Computed values

HSE06 gives a Si vacancy near the interface of SiO2 on 4H-SiC(11-20) (6.8 Å into the 4H-SiC from interface 1, at a site bonded to 4 C) (remark: one site in one model; the defect moves or rebonds away from this site) an integrated spin density in charge state +1 of 1 μ_B, a d$_{min}$(C–C) across the vacancy, q = +1 of 1.56 Å and a largest Hirshfeld atomic magnetic moment, on C, in charge state +1 of 0.46 μ_B.
HSE06 predicts that S-decorated O vacancy near the interface of amorphous Al$_2$O$_3$ on amorphous InGaZnO$_4$ (0.7 Å into the amorphous InGaZnO4 from interface 2) (remark: one site in one model; the passivant doesn't stay bonded at the defect; its depth differs with its charge) has an integrated spin density in charge state +6 of 0.00 μ_B, a d$_{min}$ of the S atom (bond to O, q = +6) of 1.509 Å and an IAO partial charge on S (charge state +6) of 1.71 e.
HSE06 predicts that H_i near HfO$_2$/In-terminated InP(001) (4.5 Å into the InP from interface 2, the lower cation-terminated (001) face of InP against HfO2, bonded to 1 H at charge +1, bonded to 1 In at charge -1) (remark: one site in one model) has an integrated spin density in charge state 0 of 1 μ_B, a d$_{min}$ of the H atom (bond to P, q = 0) of 1.417 Å, an IAO partial charge on H (charge state 0) of 0.01 e and a largest Hirshfeld atomic magnetic moment, on In, in charge state 0 of 0.29 μ_B.
HSE06 gives H added to a regular Si-Si bond near the interface of SiO$_2$ on unstrained Si$_{0.25}$Ge$_{0.75}$(001) (0.7 Å into the Si0.25Ge0.75 from interface 2) (remark: one site in one model; the passivant doesn't stay bonded at the defect; the defect moves or rebonds away from this site; its rebonding leaves an atom further out short of a bond) an integrated spin density in charge state -1 of 0.00 μ_B, a d$_{min}$ of the H atom (bond to Si, q = -1) of 1.508 Å and an IAO partial charge on H (charge state -1) of -0.17 e.
HSE06 predicts that a Si dangling bond (backed by three N) with added O near the interface of Si3N4 on the polar faces of Al0.25Ga0.75N (1.0 Å into the amorphous Si3N4 from interface 2, the N face, (000-1), of Al0.25Ga0.75N against Si3N4) (remark: one site in one model; the passivant also bonds to other atoms) has an integrated spin density in charge state -1 of 0.00 μ_B, a d$_{min}$ of the O atom (bond to Si, q = -1) of 1.651 Å and an IAO partial charge on O (charge state -1) of -0.90 e.
HSE06 predicts that interstitial oxygen near the interface between amorphous HfO$_2$ and the underlying amorphous InGaZn$_4$O$_7$ (1.6 Å into the amorphous HfO2 from interface 2, bonded to 1 O at charge +2, bonded to 1 Hf + 1 In + 2 Zn at charge -2) (remark: one site in one model) has an integrated spin density in charge state 0 of 0.00 μ_B, a d(O–O), shortest bond of the O atom, q = 0 of 1.453 Å and an IAO partial charge on O (charge state 0) of -0.47 e.
HSE06 gives interstitial O near the interfaces of the Si(001)/SiO$_2$/Hf$_{0.5}$Zr$_{0.5}$O$_2$ stack (1.9 Å into the amorphous Hf0.5Zr0.5O2 from interface 2, the first interface of SiO2 with Hf0.5Zr0.5O2, bonded to 2 Hf + 1 O at charge 0, bonded to 2 Hf + 1 Zr at charge -2) (remark: one site in one model) an integrated spin density in charge state 0 of 0.00 μ_B, a d(O–O), shortest bond of the O atom, q = 0 of 1.452 Å and an IAO partial charge on O (charge state 0) of -0.42 e.
HSE06 gives O_i in the interfacial region of SiO$_2$ on Si(110) (1.7 Å into the Si from interface 1, bonded to 2 Si at charge 0, bonded to 2 Si at charge -2) (remark: one site in one model; its rebonding leaves an atom further out short of a bond; its depth differs with its charge) an integrated spin density in charge state -1 of 1 μ_B, a d$_{min}$ of the O atom (bond to Si, q = -1) of 1.641 Å, an IAO partial charge on O (charge state -1) of -0.92 e and a largest Hirshfeld atomic magnetic moment, on Si, in charge state -1 of 0.47 μ_B.
HSE06 gives a near-interfacial V_O center in the SiO$_2$ (amorphous)/β-Ga$_2$O$_3$($\bar{2}$01) stack (3.0 Å into the β-Ga2O3 from interface 2, at a site bonded to 4 Ga) (remark: one site in one model) an integrated spin density in charge state 0 of 0.00 μ_B and a d$_{min}$(Ga–Ga) across the vacancy, q = 0 of 2.52 Å.
HSE06 predicts that interstitial B near the interface of HfO2/SiO2 on Si(001) (model 2) (0.0 Å into the amorphous SiO2 from interface 3, the second interface of SiO2 with HfO2, bonded to 2 O at charge +3, bonded to 2 Hf + 1 O at charge -1) (remark: one site in one model; the defect moves or rebonds away from this site; its depth differs with its charge) has an integrated spin density in charge state +1 of 0.00 μ_B, a d$_{min}$ of the B atom (bond to O, q = +1) of 1.363 Å and an IAO partial charge on B (charge state +1) of 0.66 e.
HSE06 predicts that a Si dangling bond (backed by three N) with added F near the interface of Si3N4 on the polar faces of GaN (1.0 Å into the amorphous Si3N4 from interface 2, the N face, (000-1), of GaN against Si3N4) (remark: one site in one model) has an integrated spin density in charge state +1 of 1 μ_B, a d$_{min}$ of the F atom (bond to Si, q = +1) of 1.601 Å, an IAO partial charge on F (charge state +1) of -0.53 e and a largest Hirshfeld atomic magnetic moment, on N, in charge state +1 of 0.61 μ_B.
HSE06 gives substitutional silicon (Si_Al) near the interface in an amorphous Al$_2$O$_3$-on-SiO$_2$ stack, both layers amorphous (1.7 Å into the amorphous Al2O3 from interface 2, at a site bonded to 4 O) (remark: one site in one model) an integrated spin density in charge state +1 of 0.00 μ_B, a d$_{min}$ of the Si atom (bond to O, q = +1) of 1.598 Å and an IAO partial charge on Si (charge state +1) of 1.78 e.
HSE06 predicts that interstitial oxygen near the interface between amorphous HfO$_2$ and the underlying amorphous SiO$_2$ (3.4 Å into the amorphous HfO2 from interface 2, bonded to 2 O at charge +2, bonded to 4 Hf at charge -2) (remark: one site in one model; its depth differs with its charge) has an integrated spin density in charge state +2 of 0.00 μ_B, a d(O–O), shortest bond of the O atom, q = +2 of 1.434 Å and an IAO partial charge on O (charge state +2) of -0.01 e.
HSE06 predicts that a Ga dangling bond (backed by three N) with added H near the interface of SiO2 on the polar faces of GaN (0.6 Å into the GaN from interface 1, the Ga face, (0001), of GaN against SiO2) (remark: one site in one model) has an integrated spin density in charge state 0 of 0.00 μ_B.
HSE06 predicts that zinc on the indium site with added hydrogen near the interface of a-HfO$_2$ on a-In$_2$O$_3$ (3.1 Å into the amorphous In2O3 from interface 1) (remark: one site in one model) has an integrated spin density in charge state +2 of 0.00 μ_B.
HSE06 predicts that an O vacancy near the o-HfO$_2$(100)/a-Al$_2$O$_3$ interface (5.9 Å into the orthorhombic HfO2 from interface 1, at a site bonded to 3 Hf) (remark: one site in one model) has an integrated spin density in charge state +1 of 1 μ_B, a d$_{min}$(Hf–Hf) across the vacancy, q = +1 of 3.60 Å and a largest Hirshfeld atomic magnetic moment, on Hf, in charge state +1 of 0.25 μ_B.